DFT results

vacant O site near the boundary between non-crystalline Al2O3 and non-crystalline InGa3Zn2O8, 0.4 Å into the amorphous Al2O3 from interface 2, total charge 0, reaction: among the atoms of the O vacancy + H2, a step that breaks Ga-H, Zn-O, Zn-O, O-Al and O-H and forms Ga-H, Zn-O, Zn-O, O-Al, Al-H, Al-O and Al-H | HSE06 hybrid DFT (remark: one path at one site in one model; not checked against measurements) | final-state energy on the reaction path, measured from the unreacted neutral site and isolated H2: 0.00 eV
O vacancy near the amorphous-Al2O3/bixbyite-In2O3(001) interface, 1.9 Å into the amorphous Al2O3 from interface 2, total charge 0, reaction: the O vacancy + H2 → 2 H on its cations | RPBE (remark: one path at one site in one model; may include a change elsewhere in the stack; not checked against measurements) | final-state energy on the reaction path, measured from the unreacted neutral site and isolated H2: 0.04 eV
vacant O site near the boundary between non-crystalline Al2O3 and non-crystalline InGaZn4O7, 6.7 Å into the amorphous InGaZn4O7 from interface 2, total charge 0, reaction: the O vacancy + H2 → 2 H on its cations | r2SCAN+rVV10 (remark: one path at one site in one model; the products have a lower arrangement; not checked against measurements) | final-state energy on the reaction path, measured from the unreacted neutral site and isolated H2: 0.42 eV
an O vacancy near the interface of amorphous HfO2 on amorphous InGaZn4O7, 0.6 Å into the amorphous InGaZn4O7 from interface 1, total charge 0, reaction: the O vacancy + H2 → 2 H on its cations | r2SCAN+rVV10 (remark: one path at one site in one model; the H2 is bound to the site; the products have a lower arrangement; not checked against measurements) | final-state energy on the reaction path, measured from the unreacted neutral site and isolated H2: -0.27 eV
an O vacancy near the interface of amorphous SiO2 on amorphous InGaZnO4 (model 2), 1.3 Å into the amorphous InGaZnO4 from interface 2, total charge 0, reaction: the O vacancy + H2 → 2 H on its cations | HSE06 hybrid DFT (remark: one path at one site in one model; an end point may not be fully relaxed; not checked against measurements) | final-state energy on the reaction path, measured from the unreacted neutral site and isolated H2: 0.36 eV
an O vacancy near the interface of amorphous HfO2 on amorphous In2O3, 1.0 Å into the amorphous HfO2 from interface 1, total charge 0, reaction: the O vacancy + H2 → 2 H on its cations | r2SCAN+rVV10 (remark: one path at one site in one model; an end point may not be fully relaxed; may include a change elsewhere in the stack; the path dips below its end; not checked against measurements) | final-state energy on the reaction path, measured from the unreacted neutral site and isolated H2: -0.18 eV
O vacancy near the o-Hf0.5Zr0.5O2(100)/a-SiO2 interface, 0.7 Å into the orthorhombic Hf0.5Zr0.5O2 from interface 1, total charge 0, reaction: the O vacancy + H2 → 2 H on its cations | r2SCAN+rVV10 (remark: one path at one site in one model; the H2 is bound to the site; not checked against measurements) | final-state energy on the reaction path, measured from the unreacted neutral site and isolated H2: -1.47 eV
regular Al-O bond near the interface of Al2O3 on Ge(001), 0.9 Å into the amorphous Al2O3 from interface 1, the upper (001) face of Ge against Al2O3, total charge 0, reaction: Al-O + H2 → Al-H + H-O | r2SCAN+rVV10 (remark: one path at one site in one model; the end is hardly a minimum; not checked against measurements) | final-state energy on the reaction path, measured from the unreacted neutral site and isolated H2: 2.22 eV